Computed values

reaction N₂H₄* + I* → NH₂NH* + HI* on the Mo(111) surface
functional: harmonic transition-state theory on optB88-vdW//rev-vdW-DF2
remark: the same calculation in rev-vdW-DF2 missed its lab check on barriers
log₁₀(k1/s⁻¹), forward step, per site with θ = 1 for each adsorbed reactant, T = 200 °C: -9.0
log₁₀(k1/s⁻¹), forward step, per site with θ = 1 for each adsorbed reactant, T = 300 °C: -4.9
log₁₀(k1/s⁻¹), forward step, per site with θ = 1 for each adsorbed reactant, T = 400 °C: -2.0
log10 of the site-normalized backward rate constant in s⁻¹ at unit coverages, 300 °C: 5.1

the reaction CH2C(C)O* → CH2* + CCO* on Ru(0001)
functional: harmonic transition-state theory on rev-vdW-DF2
remark: this method missed its lab check on barriers
log10 of the forward rate coefficient in s⁻¹ at 200 °C: 8.8
log10 of the forward rate coefficient in s⁻¹ at 300 °C: 9.7
log10 of the forward rate coefficient in s⁻¹ at 400 °C: 10.3
log10 of the site-normalized backward rate constant in s⁻¹ at unit coverages, 300 °C: 5.0